Calculated properties

## Y₂MgSe₄ spinel, Li_Mg center, defect formation energy minimized over growth conditions
r²SCAN+rVV10 with HSE06 band edges results
remark: further charges may be stable
formation energy with Fermi level in mid gap: 0.40 eV

## tetragonal AgInGeTe₄ in I4̄, no. 82, V_Ag center, defect formation energy minimized over growth conditions
r²SCAN+rVV10 with HSE06 band edges results
formation energy with Fermi level at valence band top (charge 0): 1.00 eV
formation energy with Fermi level at valence band top (charge -1): 1.03 eV

## orthorhombic SrO₃ in Aea2, no. 41, F_O center, Wyckoff site 8b, x = 0.12, y = 0.14, z = 0.62
r²SCAN with HSE06 band edges results
remark: further charges may be stable; Its formation energy is below zero at every Fermi level, so either the crystal takes up this defect in bulk, or a competing phase that would limit it isn't listed
zero phonon line (electron capture at charge 0): 2.76 eV
relaxation energy (electron capture at charge 0): 1.37 eV
mean phonon energy (electron capture at charge 0): 75 meV
classical barrier to nonradiative capture (electron capture at charge 0): 0.35 eV
emission peak if radiative (electron capture at charge 0): 1.39 eV
emission width at 300 K (electron capture at charge 0): 0.80 eV

## rhombohedral Pu₂TeCl₂ in R3̄m, no. 166
r²SCAN+rVV10 results
computed band gap: 0.00 eV

## orthorhombic diyttrium trisulfide in Pnma, no. 62, P_S center, Wyckoff position 4c at (0.12, 0.25, 0.94), growth conditions giving the defect its lowest formation energy
r²SCAN with HSE06 band edges results
remark: further charges may be stable
formation energy with Fermi level in mid gap: 0.73 eV

## rhombohedral Sr₆Rh₅O₁₅ in R32, no. 155, (101̄1) facet, 2 O termination above Sr and, on the other side, O termination above SrRh
r2SCAN results
mean surface energy: 1.23 J/m²
mean tensile surface stress averaged over directions: 1.0 N/m

## tetragonal ScHf₂Fe₃ in P4/mmm, no. 123, (100) facet, half a plane of Fe termination above ScHf₂
r2SCAN results
surface energy: 2.87 J/m²

## double perovskite Ba₂NiMoO₆ in Fm3̄m, no. 225, (111) facet, half a plane of Ni termination above BaO₃, from the bulk band edges
HSE06 results
ionization potential: 5.51 eV

## Ca2CuO3 in Immm, neutral O vacancy, site 2d at 0.5 0 0.5, O-rich
r2SCAN results
unrelaxed formation energy: 3.59 eV
change of net moment: 0.0 μB

## tetragonal Ba₄In₂Te₂Se₅ in P4/mbm, no. 127, Sn_In center, defect formation energy minimized over growth conditions
r²SCAN+rVV10 with HSE06 band edges results
formation energy with Fermi level in mid gap: 0.48 eV

## Sc4TeSe in P21/m, (001) surface, ending in Te over Sc
r2SCAN results
work function: 3.23 eV

## monoclinic Ca₃Mo₂O₇ in Cc, no. 9, (100) facet, O termination above Ca, from the bulk band edges
r²SCAN+U results
ionization potential: 3.08 eV

## orthorhombic Cd₄Te₃Se in Pmm2, no. 25, Te_Cd center, crystallographic site 1a located at 0, 0, 0
r²SCAN+rVV10 with HSE06 band edges results
remark: further charges may be stable
unpaired electrons (charge +2): 0.00
unpaired electrons (charge +1): 1
unpaired electrons (charge 0): 0.00
unpaired electrons (charge -2): 0.00

## SrSi7N10 in Pc, Tb on Sr's site, in the growth that favours it most
r²SCAN with HSE06 band edges results
formation energy with Fermi level at valence band top (charge +1): -1.28 eV
formation energy with Fermi level at valence band top (charge 0): 2.73 eV
formation energy with Fermi level at valence band top (charge -1): 7.20 eV
formation energy with Fermi level at valence band top (charge -2): 11.75 eV
formation energy with Fermi level at valence band top (charge -3): 16.31 eV

## monoclinic barium hexathiodiphosphate(IV) in P2₁/c, no. 14, (010) facet, half a plane of S termination above half a plane of S and P
r²SCAN+rVV10 results
outer atoms move out from slab middle (S): -0.36 Å

## CaAuSb in P63mc, (10-10) surface, ending in half a plane of Ca over AuSb
r2SCAN results
surface energy: 0.84 J/m²